Calculated properties

DFT (PBEsol) gives InGaN2 [P3m1] a single-crystal elastic constant C33 of 309.4 GPa, a single-crystal elastic constant C44 of 59.87 GPa, a ν (Hill average) of 0.301, an empirical-model Hv of 10.77 GPa, a longitudinal acoustic velocity (polycrystalline average) of 6.160 km/s and a transverse acoustic velocity vT in polycrystalline form of 3.285 km/s.